Li₂HgSe in Fm3̄m by HSE06 => mass density 6.300 g/cm^3, mean NN distance 2.929 angstrom, a-axis lattice constant 6.763 angstrom, mean Li-site bond distance (CN = 8) 2.929 angstrom
Nb₂W₅ in R3̄m, +1% biaxial strain parallel to (0001) by r2SCAN => a-axis lattice constant 4.571 angstrom, length of lattice vector c 19.25 angstrom, mass density 15.81 g/cm^3, mean NN distance 2.721 angstrom, minimum first-shell distance around Nb 2.768 angstrom, longest Nb–neighbour distance in the first coordination sphere 2.807 angstrom
Sc2TeS in R3m, +2% biaxial strain in the (11-20) plane by r2SCAN+SOC => mean Fermi velocity ⟨v_F⟩ 2.653 10⁵ m/s, energy difference ΔE with respect to the unstrained lattice 9.264 meV atom⁻¹, mean in-plane normal stress in the tension-positive convention 3.414 GPa
Ga₄NP₂As in Pmm2 by r2SCAN => heat of formation -0.39 eV per atom
Mg₂Au₃Sb in P3̄m1 by r2SCAN+SOC => D(E) averaged from about 0.2 eV below to about 0.2 eV above E_F 0.283 states/eV per atom
Ba₂Cd₄P₂SbAs in I4mm, keeping the Ba₂Ca₄P₂SbAs lattice by LAK => D(E) averaged from about 0.2 eV below to about 0.2 eV above E_F 0.330 states/eV per atom
SrPtO3 in P63mc, on the lattice of SrNiO3 by r2SCAN => lowest optical phonon frequency at Γ (imaginary shown as negative) -36.40 cm⁻¹
SnCd₂ZnO₄ in Imma by r2SCAN+rVV10 => D(E) averaged from about 0.4 eV below to about 0.4 eV above E_F 0.041 states/eV per atom
NaRa2O6Br in Fm-3m, -0.5% biaxial strain in the (001) plane by LAK => energy difference ΔE with respect to the unstrained lattice 0.452 meV atom⁻¹, mean in-plane normal stress in the tension-positive convention -0.719 GPa
H₂Mg₂O₃ in P3̄m1 by rVV10 => mean atomic volume 8.7 A^3/atom
LuCuCd in P6₃/mmc by PBEsol => heat of formation -0.20 eV per atom
In4AlP5 in Imm2 by PET-OMat-S (machine-learned potential) => mean atomic volume 25.2 A^3/atom